Calculated properties

KSrP (F-43m) by r²SCAN (remark: without LO-TO splitting) → top optical phonon 196 cm⁻¹
In<sub>2</sub>CuCo (No. 44) by GGA-PBEsol (remark: without LO-TO splitting) → top optical phonon 276 cm⁻¹